When the reaction MoO2Cl* → MoO2* + Cl* (further dissociation; following MoO2Cl2 → MoO2Cl* + Cl*; the grafted Mo is bonded to one Si of the surface) on bare Si(100)-p(2×2), buckled-dimer reconstruction (in-plane supercell area 1.18 nm²) is calculated with rev-vdW-DF2//r2SCAN+rVV10 (remark: not checked against measurements; a lower path may exist; a spin crossing wasn't calculated; its electronic state is in doubt; other bonds change too; the products lie above the transition state; the saddle covers only part of the step), the Ea (relative to the path's starting point) is 1.08 eV.

When the ligand transfer O* + WOF4 → O-WOF3* + F*, which hands F to a top Si atom (originally bonded to 4 O) on amorphous SiO2 presenting 1.4 free OH per nm² (1.45 nm² slab cell) is calculated with HSE06-D3(BJ)//r2SCAN+rVV10 (remark: not checked against measurements; a higher saddle may lie on the way; one patch of a glass that a learned potential made; the site is in a strained three-membered ring; the surface is metastable, as it has a lower form), the activation energy from the adsorbed state is 0.86 eV, the transition state energy with respect to the separated reactants is -0.15 eV, the Eb,rev is 2.02 eV and the effective barrier, defined as the largest rise from any state to a later state is 0.86 eV.

When the etch step (*Ge)2(*GeH)Ge(OH) + HCl(g) → (*Ge)2GeCl(OH) + *GeH2 (HCl breaking the Ge-Ge dimer bond) on Ge(100)-(2×1) surface with one OH and one H per dimer (all OH on the same side of the dimer row) (Ge site (starting bonds O 1.80, Ge 2.44, Ge 2.45, Ge 2.51 Å) whose 2.51 Å bond is broken, cell area 1.28 nm²) is calculated with RPBE//r2SCAN+rVV10 (remark: r2SCAN+rVV10 missed its lab check on barriers; a higher saddle may lie on the way; a lower path may exist; a proton is already shared or passed in the adsorbed state), the activation energy from the adsorbed state is 1.50 eV.